[PBE0-D3(BJ)] gas-phase reaction NbF5(C2H4) → NbF5 + C2H4: interatomic distance from niobium to the carbon atom of the leaving ligand in the reactant = 2.906 Å, summed Wiberg-Mayer bond order to the departing ligand = 0.21, q_Bader(LG), reactant (LG = leaving group) = 0.10 e, vertical electronic dissociation energy (unrelaxed fragments) = 60 kJ mol⁻¹